monoclinic VNbZnO6 (space group Cm, no. 8) was studied in MACE-MPA-0 (machine-learned potential), where its V/N equals 12 Å^3/atom.

Within r2SCAN+D3(BJ), C10H5ClF2P2OS (space group P-1) is found to have a V/N of 13 Å^3/atom.